Simulation summary

Mg2SiO4 (Fddd, no. 70)
functional: DFT-PBEsol
energy difference ΔE with respect to the Fd-3m phase: 37.72 meV atom⁻¹

MgAl2O4 (R3m, no. 160)
functional: AM05
remark: doubtful: it includes the strain energy of another functional's geometry
energy difference ΔE with respect to the Fd-3m phase: 53.33 meV atom⁻¹

Cu2In (I4/mmm, no. 139)
functional: optB88-vdW
remark: doubtful
energy difference ΔE with respect to the Fd-3m phase: 88.72 meV atom⁻¹

Ti2C (P-3m1, no. 164)
functional: PET-OMAD-S (machine-learned potential)
energy difference ΔE with respect to the Fd-3m phase: 6.02 meV atom⁻¹

Mg2SnO4 (Pbam, no. 55)
functional: DFT-PBEsol
energy difference ΔE with respect to the Fd-3m phase: 0.52 meV atom⁻¹